{"formula": "MgZn3Po4", "sg": "P-43m", "xc": "HSE06", "lattice constant a [Å]": 6.432, "density [g/cm³]": 6.591, "mean distance to the nearest neighbour [Å]": 2.774}
{"formula": "FeNi5", "sg": "P4/mmm", "case": "(001) in-plane biaxial strain of +2%", "xc": "r²SCAN", "density of states within about 0.2 eV of the Fermi level [states/eV per atom]": 0.985, "spin polarisation near the Fermi level [%]": -69.43, "largest spin moment on one atom [μB]": 2.906}